Q: What does r2SCAN meta-GGA give for absorbed moisture (a single H2O, molecular or as two -OH groups) in InGaZnO4 quenched to the amorphous state at 3 K/ps (mean over sites beside voids) (remark: a learned potential made the glass; not checked against measurements, and a related check on crystals missed)?
A: The relative energy of the two-OH form (intact molecule taken as zero) is -0.47 eV.